Calculated properties

## tetragonal CdBeS2 (space group I-42d, no. 122)
r2SCAN results
atomic volume: 19.0 A^3/atom